Calculated properties

Compound  Space group  Theory  Splitting of the top two valence bands [eV]
In$_2$Ba$_3$O$_5$Cl$_2$  I4/mmm, tetragonal  r2SCAN meta-GGA  0.00